Simulation summary

C at the Σ13 (510)[001] symmetric tilt grain boundary in bcc W, 1.3 solute atoms per nm² by r2SCAN (remark: this method missed its lab check) → minimum segregation energy over all sites, relative to the most stable bulk W site (negative if bound) -3.12 eV